{"formula": "orthorhombic VCo2B4", "sg": "Immm", "xc": "r²SCAN", "energy of formation [eV/atom]": -0.51}
{"formula": "Pd8Au", "sg": "I4/mmm", "xc": "r²SCAN", "mean Bader charge (Pd) [e]": 0.02, "mean Bader charge (Au) [e]": -0.16}
{"formula": "tetragonal TiPt2Au", "sg": "P4/mmm", "xc": "r²SCAN", "states at Fermi level with spin-orbit coupling [per eV per atom]": 0.40}
{"formula": "triclinic Na2LiMnCl6", "sg": "P1", "xc": "r2SCAN+U", "mean Bader charge (Na) [e]": 0.89, "mean Bader charge (Li) [e]": 0.92, "mean Bader charge (Mn) [e]": 1.62, "mean Bader charge (Cl) [e]": -0.72}
{"formula": "monoclinic Ta2RhSe6", "sg": "C2/m", "xc": "r2SCAN+rVV10", "mean Bader basin volume (Rh) [Å³]": 18.2, "mean Bader basin volume (Ta) [Å³]": 12.9, "mean Bader basin volume (Se) [Å³]": 25.6}
{"formula": "tetragonal Sr2CuO2IBr", "sg": "I4mm", "xc": "r2SCAN+U+rVV10", "mean Bader charge (Sr) [e]": 1.56, "mean Bader charge (Cu) [e]": 1.05, "mean Bader charge (O) [e]": -1.32, "mean Bader charge (I) [e]": -0.74, "mean Bader charge (Br) [e]": -0.78}
{"formula": "tetragonal Sr3RhTi2O9", "sg": "P4/mmm", "xc": "r²SCAN", "permittivity at 633 nm (ε1)": 5.4, "permittivity at 633 nm (ε2)": 2.4}
{"formula": "SrIrAs", "sg": "P213", "case": "193Ir Mössbauer spectrum", "xc": "r²SCAN", "isomer shift against Ir metal (Ir) [mm/s]": 0.60}
{"formula": "monoclinic NaErP4O12", "sg": "P2_1/c", "xc": "r2SCAN shifted to the HSE06 gap", "refractive index at long wavelengths": 1.60, "electronic permittivity": 2.56, "refractive index at 589 nm": 1.61, "birefringence at long wavelengths": 0.029, "birefringence at 589 nm": 0.030, "Abbe number": 81}
{"formula": "BaSrMnSe3", "sg": "Pnma", "xc": "r2SCAN+rVV10", "mean electron mass [m_e]": 0.65}
{"formula": "orthorhombic NbFeNiRh", "sg": "Pmmm", "xc": "r²SCAN", "elastic constant (C11) [GPa]": 300, "elastic constant (C12) [GPa]": 179, "elastic constant (C13) [GPa]": 161, "elastic constant (C22) [GPa]": 289, "elastic constant (C23) [GPa]": 152, "elastic constant (C33) [GPa]": 369}
{"formula": "triclinic C15H13ClN4O2", "sg": "P-1", "xc": "r2SCAN+rVV10", "energy of formation [eV/atom]": -0.14}